Computed values

Task: estimate the DFT (PBE) result for monoclinic ordered In<sub>0.75</sub>Al<sub>0.25</sub>Sb (Pm, #6) (-1% [100] uniaxial strain).
Answer: volume 35 Å³/atom

Q: What does DFT (PBEsol) give for tetragonal Mg<sub>3</sub>Sn<sub>2</sub>O<sub>5</sub> (I4/mmm, #139)?
A: The volume is 14 Å³/atom.

Task: estimate the DFT (PBEsol) result for tetragonal Mg<sub>4</sub>As<sub>2</sub>Se (P4/mmm, #123).
Answer: volume 23 Å³/atom

Task: estimate the DFT (PBE) result for cubic CuInIr<sub>4</sub>O<sub>8</sub> (F-43m, #216) (+1.2% [110] uniaxial strain).
Answer: volume 13 Å³/atom

Q: What does DFT (PBE) give for orthorhombic Li<sub>2</sub>AuP (Cmcm, #63)?
A: The volume is 17 Å³/atom.

Task: estimate the PET-OMAD-S (machine-learned potential) result for SnSiO4 (I41/a).
Answer: volume 10 Å³/atom

Task: estimate the PET-OMat-S (machine-learned potential) result for trigonal CuCo<sub>6</sub>Ni<sub>5</sub> (P3m1, #156).
Answer: volume 11 Å³/atom

Q: What does PET-OMat-S (machine-learned potential) give for trigonal Cs<sub>4</sub>RhAuC<sub>4</sub> (P-3m1, #164)?
A: The volume is 30 Å³/atom.

Q: What does DFT (r2SCAN) give for trigonal K<sub>4</sub>SbVO<sub>6</sub> (P3, #143)?
A: The volume is 17 Å³/atom.

Task: estimate the vdW-DF-cx result for WReO6 (P4/mmm) (at 7.5 GPa).
Answer: volume 13 Å³/atom

Q: What does PET-MAD-S 1.6 (machine-learned potential) give for AsGa2Al5N8 (P-42m)?
A: The volume is 11 Å³/atom.

Task: estimate the PW91 result for trigonal ordered Ga<sub>0.5</sub>Al<sub>0.5</sub>N (P3m1, #156) (-1.5% (0001) biaxial strain).
Answer: volume 11 Å³/atom